Calculations on the reaction MoCl5 → MoCl4* + Cl* (with one of the surface's O pulled off it and onto the Mo) on a-TiO₂ slab with 4.1 surface OH per nm² (1.46 nm² supercell) with r2SCAN+rVV10 (remark: one patch of a glass that a learned potential made; other bonds change too) yield a Mo–O separation at the saddle point for the bond that forms of 1.73 Å, a Cl–Ti separation at the saddle point for the bond that forms of 2.36 Å, a Mo–Cl separation at the saddle point for the bond that breaks of 3.17 Å and a lower limit of the transition-state imaginary frequency of 41 1/cm.
With LAK on r2SCAN geometries, we obtain for a Ga atom (bonded to 5 O; 3.53 Å from the defect) at an O vacancy holding one H (charge -1; as H on metal; the missing O was bonded to 2 Ga and 1 Zn; nearest metals In at 2.0 Å, In at 2.1 Å, In at 2.4 Å, Ga at 2.8 Å and Ga at 3.5 Å) in InGaZnO₄ in the amorphous state (remark: such values missed their lab check; a learned potential made the glass; it may ionize in a larger cell; metals trap two of the electrons, and in HSE06 such forms are almost never as stable as charge +1) a C_Q (e²qQ/h) of ⁷¹Ga of 30.1 MHz.
With HISS, we obtain for a •Si≡Si_3 centre near the interface of Si(001)/SiO₂/Al₂O₃ (0.5 Å into the Si from interface 1, the upper (001) face of Si against SiO2, Fermi level at the VBM of Si, against H2 molecules) (remark: one site in one model; not checked against measurements) a defect formation energy from the H-passivated site, charge state +1 of 1.32 eV, a defect formation energy from the H-passivated site, charge state 0 of 1.25 eV and a defect formation energy from the H-passivated site, charge state -1 of 2.39 eV.
Calculations on gaseous IrCl2(OH) (name: dichloro(hydroxo)iridium) with ωB97X-D3(BJ) (remark: a ground state's spin is unsure) yield a ZPE of 0.456 eV, a lowest harmonic vibrational wavenumber of 70 1/cm and a highest harmonic vibrational frequency of 3756 1/cm.